Simulation summary

gaseous TiCl3(iPr-amd), iPr-amd: N,N'-diisopropylacetamidinato; PBE0-D3(BJ); dipole moment of the molecule, μ: 6.86 D; E(HOMO): -6.85 eV; calculated E_LUMO − E_HOMO: 4.13 eV; zero point energy: 654.5 kJ/mol; S°(298 K): 596 J/(mol K); harmonic wavenumber of the most intense infrared absorption: 1585 cm⁻¹
gaseous B(SiH3)2, name: bis(silyl)boron; ωB97M-V without VV10//ωB97X-D3(BJ); permanent dipole moment (PDM): 0.01 D
gaseous Pt(CH2)(CH3)(CO)2; ωB97X-D3(BJ); electric dipole magnitude: 1.41 D
gaseous Hf(OiPr)2, name: diisopropoxohafnium; ωB97M-V without VV10//ωB97X-D3(BJ); permanent dipole moment (PDM): 1.90 D
an isolated pair of neutral Li and Si atoms, lowest electronic state found, positive if the Si end is positive; scalar-relativistic r2SCAN; dipole moment with the atoms 0.25 Å apart: -1.19 D; dipole moment with the atoms 0.3 Å apart: -0.55 D; dipole moment with the atoms 0.35 Å apart: -0.06 D; dipole moment with the atoms 0.4 Å apart: 0.10 D; dipole moment with the atoms 0.45 Å apart: 0.10 D; dipole moment with the atoms 0.5 Å apart: 0.01 D
gaseous Ir(MeCp)(SiH3)2; ωB97X-D3(BJ); electric dipole magnitude: 5.28 D
gaseous MoCl(CO)3, name: tricarbonylchloromolybdenum; ωB97M-V without VV10//ωB97X-D3(BJ); permanent dipole moment (PDM): 1.86 D
gaseous AlCl(SH), name: chloro(sulfanyl)aluminium; ωB97M-V without VV10//ωB97X-D3(BJ); permanent dipole moment (PDM): 2.22 D
isolated neutral Cr–Au atom pair, lowest electronic state found, positive if the Au end is positive; scalar-relativistic r2SCAN; dipole moment with the atoms 2.2 Å apart: -2.49 D
gaseous RuH(CH2CHCHCH2)Cl(CO)2; ωB97X-D3(BJ) (remark: a species has a lower, rearranged form); electric dipole magnitude: 5.59 D
gaseous InH(NMe2)2; PBE0-D3(BJ); dipole moment of the molecule, μ: 0.12 D; E(HOMO): -5.61 eV; calculated E_LUMO − E_HOMO: 4.89 eV; zero point energy: 442.0 kJ/mol; S°(298 K): 442 J/(mol K); harmonic wavenumber of the most intense infrared absorption: 2955 cm⁻¹
gaseous RuH(CH2CHCHCH2)(NH2)(CO)2; ωB97X-D3(BJ) (remark: a species has a lower, rearranged form); electric dipole magnitude: 2.72 D
gaseous SnF4(NCMe), NCMe: acetonitrile; PBE0-D3(BJ); dipole moment of the molecule, μ: 9.75 D; E(HOMO): -10.66 eV; calculated E_LUMO − E_HOMO: 8.85 eV; zero point energy: 144.6 kJ/mol; S°(298 K): 437 J/(mol K); harmonic wavenumber of the most intense infrared absorption: 659 cm⁻¹
gaseous iPrNH2, name: isopropylamine; ωB97M-V without VV10//ωB97X-D3(BJ); permanent dipole moment (PDM): 1.28 D; static isotropic electronic polarizability α_iso: 7.56 Å3
gaseous Ti(C6H10NO2)2(OtBu)2 (C6H10NO2 has SMILES CC([O-])=CC(=O)N(C)C), from the crystal with space group C2/c, 2 formula units per primitive cell; rev-vdW-DF2; magnitude of the molecular dipole: 7.77 D; ⟨Ti–O⟩: 1.974 Å
isolated neutral F–Ru atom pair, lowest electronic state found, positive if the Ru end is positive; scalar-relativistic r2SCAN; dipole moment with the atoms 1.1 Å apart: -3.07 D; dipole moment with the atoms 1.2 Å apart: -2.21 D; dipole moment with the atoms 1.3 Å apart: -1.26 D; dipole moment with the atoms 1.4 Å apart: -0.28 D; dipole moment with the atoms 1.5 Å apart: 0.68 D; dipole moment with the atoms 1.6 Å apart: 1.98 D
gaseous B(NH2)3; PBE0-D3(BJ); dipole moment of the molecule, μ: 0.01 D; E(HOMO): -6.64 eV; calculated E_LUMO − E_HOMO: 6.36 eV; zero point energy: 217.2 kJ/mol; S°(298 K): 318 J/(mol K); harmonic wavenumber of the most intense infrared absorption: 237 cm⁻¹
gaseous SnCl3(OEt); PBE0-D3(BJ); dipole moment of the molecule, μ: 2.06 D; E(HOMO): -8.65 eV; calculated E_LUMO − E_HOMO: 5.97 eV; zero point energy: 194.0 kJ/mol; S°(298 K): 442 J/(mol K); harmonic wavenumber of the most intense infrared absorption: 1097 cm⁻¹
isolated neutral Ne–Br atom pair, lowest electronic state found, positive if the Br end is positive; scalar-relativistic r2SCAN; dipole moment with the atoms 1 Å apart: -0.92 D; dipole moment with the atoms 1.1 Å apart: -1.28 D; dipole moment with the atoms 1.2 Å apart: -1.84 D; dipole moment with the atoms 1.3 Å apart: -2.51 D; dipole moment with the atoms 1.4 Å apart: -2.97 D; dipole moment with the atoms 1.5 Å apart: -2.91 D
gaseous LaMe2, name: dimethyllanthanum; ωB97M-V without VV10//ωB97X-D3(BJ); permanent dipole moment (PDM): 2.98 D
gaseous MoCl2I, name: dichloroiodomolybdenum; ωB97M-V without VV10//ωB97X-D3(BJ); permanent dipole moment (PDM): 0.35 D
an isolated pair of neutral Kr and Pb atoms, lowest electronic state found, positive if the Pb end is positive; scalar-relativistic r2SCAN; dipole moment with the atoms 0.8 Å apart: -4.07 D; dipole moment with the atoms 0.9 Å apart: -3.64 D; dipole moment with the atoms 1 Å apart: -3.55 D; dipole moment with the atoms 1.1 Å apart: -3.69 D; dipole moment with the atoms 1.2 Å apart: -3.97 D; dipole moment with the atoms 1.3 Å apart: -4.29 D
gaseous RhH2(SiH3)(CO)3; ωB97X-D3(BJ); electric dipole magnitude: 2.21 D
gaseous RhCp(cod), cod: 1,5-cyclooctadiene; PBE0-D3(BJ); dipole moment of the molecule, μ: 0.09 D; E(HOMO): -5.48 eV; calculated E_LUMO − E_HOMO: 5.19 eV; zero point energy: 702.2 kJ/mol; S°(298 K): 459 J/(mol K); harmonic wavenumber of the most intense infrared absorption: 3004 cm⁻¹
gaseous Zn4(C6H10NO2)4(Me)4 (C6H10NO2 has SMILES O=C([O-])N1CCCCC1), from the crystal with space group P42/n, 2 formula units per primitive cell; rev-vdW-DF2; magnitude of the molecular dipole: 2.20 D; ⟨Zn–O⟩: 2.073 Å; ⟨Zn–C⟩: 1.956 Å
an isolated pair of neutral Li and Sb atoms, lowest electronic state found, positive if the Sb end is positive; scalar-relativistic r2SCAN; dipole moment with the atoms 0.35 Å apart: -0.22 D; dipole moment with the atoms 0.4 Å apart: -0.27 D; dipole moment with the atoms 0.45 Å apart: -0.43 D; dipole moment with the atoms 0.5 Å apart: -0.77 D; dipole moment with the atoms 0.6 Å apart: -1.64 D; dipole moment with the atoms 0.7 Å apart: -1.63 D
gaseous Mn(dmae)2, dmae: 2-dimethylaminoethoxo; PBE0-D3(BJ); dipole moment of the molecule, μ: 3.75 D; E(HOMO): -5.00 eV; calculated E_LUMO − E_HOMO: 4.63 eV; zero point energy: 757.0 kJ/mol; S°(298 K): 542 J/(mol K); harmonic wavenumber of the most intense infrared absorption: 1156 cm⁻¹
isolated neutral B–K atom pair, lowest electronic state found, positive if the K end is positive; scalar-relativistic r2SCAN; dipole moment with the atoms 1.3 Å apart: 6.55 D; dipole moment with the atoms 1.4 Å apart: 6.76 D; dipole moment with the atoms 1.5 Å apart: 6.83 D; dipole moment with the atoms 1.6 Å apart: 6.84 D; dipole moment with the atoms 1.8 Å apart: 6.89 D; dipole moment with the atoms 2 Å apart: 7.12 D
gaseous MoO(NMe2)4; PBE0-D3(BJ); dipole moment of the molecule, μ: 2.83 D; E(HOMO): -5.59 eV; calculated E_LUMO − E_HOMO: 3.91 eV; zero point energy: 869.8 kJ/mol; S°(298 K): 619 J/(mol K); harmonic wavenumber of the most intense infrared absorption: 2971 cm⁻¹
gaseous Ca(dmp)2, dmp: 3-dimethylaminopropyl; PBE0-D3(BJ); dipole moment of the molecule, μ: 4.37 D; E(HOMO): -4.20 eV; calculated E_LUMO − E_HOMO: 3.72 eV; zero point energy: 866.2 kJ/mol; S°(298 K): 563 J/(mol K); harmonic wavenumber of the most intense infrared absorption: 2960 cm⁻¹
gaseous Zn(CH3CH)(C2H5); ωB97X-D3(BJ); electric dipole magnitude: 0.43 D
isolated neutral Ca–Ni atom pair, lowest electronic state found, positive if the Ni end is positive; scalar-relativistic r2SCAN; dipole moment with the atoms 0.2 Å apart: 1.29 D; dipole moment with the atoms 0.25 Å apart: -3.87 D; dipole moment with the atoms 0.3 Å apart: -4.08 D; dipole moment with the atoms 0.35 Å apart: -4.26 D; dipole moment with the atoms 0.4 Å apart: -0.15 D; dipole moment with the atoms 0.45 Å apart: -2.18 D